Simulation summary

Mo3TaSe8 [Pm] | r2SCAN+D3(BJ) | E_f: -0.79 eV per atom
Al3AuPt2Zr3(10-10) [P-62m], 5.9 Å film | HSE12s (remark: doubtful: it includes the strain energy of another functional's geometry) | surface formation energy: 2.19 J m⁻²
La6As2P3Se [P-1], substitutional silicon on the arsenic site, 1 in 6 | DFT-PBEsol | substitution energy E_sub: 2.20 eV
In2Au3Cu3 [Pmmm] | DFT-r2SCAN | unit-cell parameter a: 4.083 angstrom | unit cell dimension b: 4.060 angstrom | lattice parameter c: 7.818 angstrom | mass per unit volume: 12.96 g cm⁻³ | avg. NN distance rNN: 2.771 angstrom | mean separation ⟨d⟩ between copper and its 12 closest neighbors: 2.826 angstrom
La2BaO4 [Cmcm], neutral antisite lanthanum on the barium sublattice, 28-atom cell | DFT-r2SCAN | mean radial shift ⟨Δr⟩ of the defect's first neighbours (negative if inward): -0.235 angstrom | largest displacement of a host atom: 0.256 angstrom
Fe6BSi2 [P31m] | PBEsol+DMFT | maximum dynamically screened moment of a d shell in the paramagnetic state: 1.543 μB | largest instantaneous d-shell moment m_inst: 2.146 μB
Fe5Ir [Cmmm], (010) surface, 13.0 Å film | DFT-r2SCAN | computed VBM–CBM gap: 0.00 eV
SnGe6Si [Cm], neutral vacancy on the tin sublattice (next to 2 Ge and 2 Si), 32-atom cell, from the pure elements | PET-OMat-S (machine-learned potential) | defect formation enthalpy ΔHf: 2.66 eV
Ru3V2Zr(110) [P4/mmm], 4.2 Å film | DFT-r2SCAN | work function φ: 4.33 eV
Pd4WV(110) [P4/mmm], 7.7 Å film | DFT-PBEsol | work function φ: 4.74 eV
Mo3Te4 [R-3], Cu substituting for Mo, 1 in 12 | DFT-PBEsol | substitution energy E_sub: 1.08 eV
GST-124 (GeSb2Te4) [Cm] | rev-vdW-DF2 | mean atomic volume: 31.7 Å3/atom
CaCd3Zn2N2As2 [Pm] | PET-MAD-S 1.6 (machine-learned potential) (remark: doubtful: the cell and its end members may not have kept one structure) | mixing energy relative to Ca2ZnNAs and Cd2ZnNAs in the P21/m structure: -28.11 meV/atom
Sn2SrTe3(010) [Immm], 9.6 Å film | DFT-PBEsol | surface formation energy: 0.30 J m⁻²
lanthanum disulphide (LaS2) [Pnma], (100) facet, 12.1 Å film | DFT-HSE06 | computed VBM–CBM gap: 1.29 eV
Hf2CN [R3m], neutral vacancy on the hafnium sublattice (next to 3 C and 1 N), 28-atom cell, from the pure elements | DFT-HSE06 (remark: doubtful: it includes the strain energy of another functional's geometry) | defect formation enthalpy ΔHf: 5.68 eV